DFT results

YRu<sub>2</sub>GeSi (I4mm) by PET-OMat-S (machine-learned potential) (remark: without LO-TO splitting) => highest-frequency Γ mode without LO–TO splitting 389 1/cm
LaPtAl<sub>3</sub> (I4mm) by PET-OMAD-S (machine-learned potential) (remark: without LO-TO splitting) => highest-frequency Γ mode without LO–TO splitting 340 1/cm
Hf6NiSb2 (P-62m), on the lattice of Hf6NiGa2 by DFT-PBEsol (remark: without LO-TO splitting) => highest-frequency Γ mode without LO–TO splitting 247 1/cm
Ba<sub>6</sub>NaCd<sub>2</sub>In<sub>3</sub> (Immm), biaxially strained by -1% in the (010) plane by PET-OMAD-S (machine-learned potential) (remark: without LO-TO splitting) => highest-frequency Γ mode without LO–TO splitting 117 1/cm
Cu3TaS2Te2 (Cmm2), at 6 GPa by DFT-PBEsol (remark: without LO-TO splitting) => highest-frequency Γ mode without LO–TO splitting 400 1/cm
Y2AsSe (Pmmn) by DFT (LDA) (remark: without LO-TO splitting) => highest-frequency Γ mode without LO–TO splitting 231 1/cm
hexagonal C40 TiSi<sub>2</sub> by HISS (remark: without LO-TO splitting) => highest-frequency Γ mode without LO–TO splitting 410 1/cm
Li<sub>2</sub>ScYSe<sub>4</sub> (P2/m) by DFT (r2SCAN) (remark: without LO-TO splitting) => highest-frequency Γ mode without LO–TO splitting 301 1/cm